1. Ti5AlSn3 (P6_3/mcm, hexagonal): r²SCAN mean Bader charge (Ti) 1.01 e, mean Bader charge (Al) -0.71 e, mean Bader charge (Sn) -1.45 e
2. WHBr6 (P-1, triclinic): r2SCAN+U+rVV10 mean Bader charge (W) 1.99 e, mean Bader charge (H) 0.29 e, mean Bader charge (Br) -0.38 e
3. Sr2NiAg (Amm2): r²SCAN mean Bader charge (Sr) 1.25 e, mean Bader charge (Ni) -1.22 e, mean Bader charge (Ag) -1.28 e
4. Sr2Ca3Si7 (P-62m): r²SCAN mean Bader charge (Sr) 1.33 e, mean Bader charge (Ca) 1.33 e, mean Bader charge (Si) -0.95 e